Crystal; System; Theory; Result
SiH2Cl2 on unpassivated, bare Ir(111); coverage 0.98 per nm², reacted: split into SiCl2 (on Ir) and 2 × H (on Ir), 2 Si-H bonds opened; rev-vdW-DF2; shortest Si(adsorbate)-Ir(surface) bond length 2.31 Å
SiCl adsorbed at the (011) face of IrSi with Si termination (axis convention b < a < c); -; rev-vdW-DF2; "shortest adsorbate-to-substrate Si–Ir bond distance 2.40 Å; minimum Si-Si bond length between adsorbate and surface 2.58 Å; length of the Si–Cl bond in the adsorbed state 2.07 Å"